DFT results

Calculations on (Mg, Ti) co-doped layered hexagonal AlN with 8.33% Mg and 8.33% Ti on the cation sites, layers held flat (clamped to the wurtzite phase's (0001) plane at +2% biaxial strain, one quasi-random Al40Mg4Ti4N48 cell) with r2SCAN+rVV10 yield a volume per cation of 19.23 Å3, a lattice parameter ratio c/a of 1.342 and a mean biaxial stress (tension positive) of -18.0 GPa.
Calculations on Pbca HfO₂ with 12.5% La on the cation sublattice, charge-compensating vacancies on 3.12% of O sites and plane-by-plane dopant filling of adjacent cation planes perpendicular to the polar phase's b axis (stress-free, Hf28La4O62 cell) with r2SCAN+rVV10 yield a volume per cation of 34.29 Å3.
With r2SCAN+rVV10, we obtain for polar orthorhombic (Pca21) HfO2 with Sc on 6.25% of the cation sites and V on 6.25% of the cation sites (stress-free, one quasi-random Hf28Sc2V2O64 cell, lowest unconstrained path found for polarization reversal in 32 formula units) a transition-state volume per cation of 33.24 Å3 and a calculated E_gap (at the transition state) of 2.41 eV.
With r2SCAN+rVV10, we obtain for antipolar orthorhombic (Pbca) HfO2 with La on 3.12% of the cation sites and V on 3.12% of the cation sites (stress-free, one quasi-random Hf30LaVO64 cell) a volume per cation of 33.06 Å3.
Calculations on Gd-doped polar orthorhombic HfO₂ (Pca2₁) with Gd on 6.25% of cation sites and charge-compensating vacancies on 1.56% of O sites (clamped to the polar phase's (111) plane at +2% biaxial strain, in its own lowest orientation, one quasi-random Hf30Gd2O63 cell) with r2SCAN+rVV10 yield a volume per cation of 34.32 Å3 and a mean biaxial stress (tension positive) of 6.5 GPa.
Calculations on antipolar orthorhombic (Pbca) HfO2 with Si on 6.25% of the cation sites and Sn on 6.25% of the cation sites (stress-free, one quasi-random Hf28Si2Sn2O64 cell) with r2SCAN+rVV10 yield a volume per cation of 32.49 Å3.
With r2SCAN+rVV10, we obtain for Al- and Mo-codoped o-Hf₀.₅Zr₀.₅O₂ (Pca2₁), Al at 12.5% and Mo at 6.25% of the cation sublattice (stress-free, one quasi-random Hf13Zr13Al4Mo2O64 cell) a volume per cation of 33.09 Å3 and an average polar anion displacement relative to the fluorite structure of 0.188 Å.
Calculations on polar orthorhombic (Pca21) HfO2 with Sc on 12.5% of the cation sites and compensating vacancies on 3.12% of the O sites ((001) film at +2% biaxial strain, one quasi-random Hf28Sc4O62 cell, lowest unconstrained path found for polarization reversal in 32 formula units) with r2SCAN+rVV10 yield a transition-state volume per cation of 34.06 Å3 and a calculated E_gap (at the transition state) of 4.21 eV.